Computed values

formula  space group  functional  permittivity at 633 nm (ε1)  permittivity at 633 nm (ε2)
Ba₂Ru₂Ge₂C  C2/m, #12  r2SCAN meta-GGA  4.4  12
NbRh₄Zn₃  P4/mmm, #123  r2SCAN meta-GGA  12  24
Ho₂Pd₂In  P4/mbm, #127  r2SCAN meta-GGA  -2.4  14
Ba₂AuGeSi₂  Fmmm, #69  r2SCAN meta-GGA  6.6  15